DFT-r2SCAN gives a CoAl/Si (001) Schottky contact an areal energy density of the interface of 0.982 J/m2.

r2SCAN+rVV10 with HSE06 band edges gives Fdd2 Ba3P4(010) on R-3m KErS2(0001), fit 2 (remark: 4f levels left out) a valence band offset of the film with respect to the substrate of 1.33 eV and a conduction band offset of the film with respect to the substrate of -0.801 eV.

r2SCAN+rVV10 gives Pm-3m NdCd(100) on C2/m CoGe(001) a shortest film–substrate distance of 2.57 angstrom and a contact potential difference Φ(film) − Φ(substrate) of -1.04 eV.

r2SCAN+rVV10 gives P-4m2 Ga2AsP(100) [zincblende (110)] on R-3m KYS2(10-14) a W_sep of 0.672 J/m2, a shortest film–substrate distance of 2.43 angstrom and an interface dipole of 1.44 eV.